First-principles data

monoclinic FeNi₂S₄ (C2/m) / PBEsol / Ni-site bond length averaged over the 6 nearest neighbours: 2.304 Å
monoclinic NiVO₄ (P2/c) / r2SCAN / Ni-site bond length averaged over the 6 nearest neighbours: 1.925 Å